Simulation summary

dangling-bond center Ga2Al≡As• near the interface between Al₂O₃ and an As-terminated GaAs(001) substrate, 1.0 Å into the GaAs from interface 2, the lower As-terminated (001) face of GaAs against Al2O3, total charge 0, reaction: As-H + H2O → As-OH + H2 by hybrid DFT (HSE06) (remark: one path at one site in one model; more than one step, with one saddle converged; not checked against measurements) → saddle-point energy measured from the neutral passivated site and a gas-phase H₂O molecule at infinite separation 2.82 eV